According to DFT-r2SCAN, the point defect Ag<sub>Hf</sub> in monoclinic HfO<sub>2</sub> (net spin 1 μB at charge 0 and 0 μB at charge -1) (remark: one charge is never the lowest (negative U); from an extrapolated curve; such values missed their lab check) has a lattice relaxation energy in charge state 0, starting from the relaxed structure of charge state -1 of 0.91 eV and a Huang–Rhys factor for lattice relaxation after the charge-state change -1 → 0, evaluated in charge state 0 of 28.